r2SCAN meta-GGA predicts that HfCo5NiGe6 in Cmm2 (external pressure of 15 GPa) has a density of states within about 0.4 eV of the Fermi level of 0.534 states/eV per atom, a spin polarisation near the Fermi level of 7.22 % and a largest spin moment on one atom of 0.408 μB. DFT (PBEsol) predicts that TiTa2Nb3N6 in Cm has a density of states within about 0.4 eV of the Fermi level of 0.354 states/eV per atom. DFT (PBE) predicts that Zr2VN3 in C2/m has a density of states within about 0.4 eV of the Fermi level of 0.390 states/eV per atom and a largest spin moment on one atom of 1.687 μB. r2SCAN meta-GGA gives AuAlSb4O12 in P2/m (under biaxial strain of +1.6% in the (010) plane) (remark: doubtful) a density of states within about 0.4 eV of the Fermi level of 0.089 states/eV per atom.